HSE06 gives F substituting for O (site 1 of 2) in Ir2CuO6 [P42/mnm] (1 in 24) (remark: doubtful: the cells may differ in a second way, such as a distortion that only some of them made, so their differences needn't come from the stated change) an electronic density of states near the Fermi level (within about 0.4 eV) of 0.336 states/eV per atom.

PBEsol gives a neutral yttrium-site vacancy (V<sub>Y</sub>) in CaYAgAl [F-43m] (32-atom supercell) an electronic density of states near the Fermi level (within about 0.4 eV) of 0.635 states/eV per atom.

BLYP predicts that a neutral Mo-on-W antisite in WMoRu6 [P-3m1] (48-atom cell) has an electronic density of states near the Fermi level (within about 0.4 eV) of 1.010 states/eV per atom.

PBEsol gives Nb2ZrCr [Cmmm] an electronic density of states near the Fermi level (within about 0.4 eV) of 1.191 states/eV per atom, a polycrystalline shear modulus in the Voigt-Reuss-Hill approximation of 24.62 GPa, a Young's modulus (Voigt–Reuss–Hill average) of 70.16 GPa, an isotropic Poisson ratio (VRH) of 0.425, a longitudinal acoustic velocity (polycrystalline average) of 4.837 km/s and a transverse acoustic velocity v<sub>T</sub> in polycrystalline form of 1.748 km/s.

LDA (VWN) gives Hf3TaRu4 [P4/mmm] an electronic density of states near the Fermi level (within about 0.4 eV) of 0.637 states/eV per atom.

r2SCAN+D3(BJ) gives a neutral calcium-site vacancy (V<sub>Ca</sub>) in Ca<sub>2</sub>PdCuP<sub>2</sub> [P-6m2] (24-atom supercell) an electronic density of states near the Fermi level (within about 0.4 eV) of 0.424 states/eV per atom.

HLE17 predicts that chlorine substituting for phosphorus (Cl<sub>P</sub>) (8-fold site) in monoclinic tungsten diphosphide (4.17% Cl substitution) has an electronic density of states near the Fermi level (within about 0.4 eV) of 0.343 states/eV per atom.

r2SCAN+D4 gives a neutral barium-site vacancy (V<sub>Ba</sub>) in BaAu<sub>2</sub>GaSi [P4/nmm] (30-atom supercell) an electronic density of states near the Fermi level (within about 0.4 eV) of 0.479 states/eV per atom.

PBEsol predicts that manganese substituting for scandium (Mn<sub>Sc</sub>) (next to 4 Ni, 1 Pd and 3 Zn) in Sc<sub>4</sub>PdNi<sub>2</sub>Zn [R-3m] (1 out of 16) has an electronic density of states near the Fermi level (within about 0.4 eV) of 0.747 states/eV per atom, a spin polarisation of the electronic states near the Fermi level of -2.62 %, a total spin moment m<sub>s</sub> of the cell of 3.728 Bohr magnetons and a highest spin magnetic moment among all atomic sites of 3.595 Bohr magnetons.

r2SCAN+rVV10 gives gold substituting for platinum (Au<sub>Pt</sub>) (site 1 of 3) in Sr<sub>2</sub>HfPt<sub>4</sub>Ge<sub>3</sub> [C222] (1 out of 12) an electronic density of states near the Fermi level (within about 0.4 eV) of 0.521 states/eV per atom.

PBEsol predicts that a neutral As interstitial in Ta3MoAsP3 [Amm2] (24-atom cell) (remark: doubtful: the average over energy may be far from the value at the Fermi level itself, and can even change the other way) has an electronic density of states near the Fermi level (within about 0.4 eV) of 0.405 states/eV per atom.

r2SCAN gives platinum substituting for cobalt (Pt<sub>Co</sub>) in full-Heusler MnCo<sub>2</sub>Sn (1 out of 16) an electronic density of states near the Fermi level (within about 0.4 eV) of 0.480 states/eV per atom, a spin polarisation of the electronic states near the Fermi level of 2.50 % and a highest spin magnetic moment among all atomic sites of 3.524 Bohr magnetons.

r2SCAN predicts that a neutral N interstitial in TaMoCN [P3m1] (32-atom cell) has an electronic density of states near the Fermi level (within about 0.4 eV) of 0.301 states/eV per atom.

r2SCAN predicts that Mn<sub>2</sub>CoIrNi<sub>5</sub> [Cm] has an electronic density of states near the Fermi level (within about 0.4 eV) of 0.853 states/eV per atom, a spin polarisation of the electronic states near the Fermi level of -36.94 %, a highest spin magnetic moment among all atomic sites of 3.649 Bohr magnetons and a ΔH<sub>mix</sub> relative to Mn<sub>2</sub>Co<sub>2</sub>Ni<sub>5</sub> (C2/m) and Mn<sub>2</sub>Ir<sub>2</sub>Ni<sub>5</sub> (C2/m) of -5.770 meV atom⁻¹.

SG4 predicts that Zr<sub>4</sub>FeNi [I422] has an electronic density of states near the Fermi level (within about 0.4 eV) of 1.156 states/eV per atom.

SOGGA predicts that gallium substituting for aluminum (Ga<sub>Al</sub>) in Y<sub>3</sub>AlC<sub>3</sub> [Pmma] (1 out of 4) has an electronic density of states near the Fermi level (within about 0.4 eV) of 0.317 states/eV per atom.

HSE06 gives neutral hydrogen at an interstitial site (H<sub>i</sub>) in In<sub>13</sub>Bi<sub>3</sub> [Amm2] (32-atom supercell) an electronic density of states near the Fermi level (within about 0.4 eV) of 0.408 states/eV per atom.

PBEsol gives Y<sub>8</sub>Ni<sub>4</sub>AlGa<sub>3</sub> [I4/mmm] an electronic density of states near the Fermi level (within about 0.4 eV) of 0.639 states/eV per atom and a ΔH<sub>mix</sub> relative to Y<sub>2</sub>NiGa (P4/mmm) and Y<sub>2</sub>NiAl (P4/mmm) of 1.329 meV atom⁻¹.

HSE12 gives the neutral niobium self-interstitial (Nb<sub>i</sub>) in Nb<sub>4</sub>GaC<sub>2</sub>P [P-6m2] (32-atom supercell) an electronic density of states near the Fermi level (within about 0.4 eV) of 0.250 states/eV per atom.

r2SCAN gives a neutral copper-site vacancy (V<sub>Cu</sub>) (site 3 of 3) in La<sub>2</sub>Cu<sub>4</sub>Zn<sub>3</sub>In [P-4m2] (30-atom supercell) an electronic density of states near the Fermi level (within about 0.4 eV) of 0.635 states/eV per atom.

PBEsol predicts that lanthanum substituting for barium (La<sub>Ba</sub>) in BaIrGa<sub>6</sub> [P4/mmm] (1 out of 4) has an electronic density of states near the Fermi level (within about 0.4 eV) of 0.374 states/eV per atom.

vdW-DF3-opt2 gives aluminum substituting for palladium (Al<sub>Pd</sub>) in pyrite-type palladium diselenide (1 out of 8) an electronic density of states near the Fermi level (within about 0.4 eV) of 0.591 states/eV per atom.

PBEsol predicts that WPt<sub>4</sub>Cu<sub>3</sub> [C2/m] (remark: doubtful: it relaxed to a cell whose proportions differ from the given one's by over 8%) has an electronic density of states near the Fermi level (within about 0.4 eV) of 0.580 states/eV per atom.

PBEsol gives TaNbMo<sub>5</sub>P<sub>7</sub> [P3m1] an electronic density of states near the Fermi level (within about 0.4 eV) of 0.420 states/eV per atom.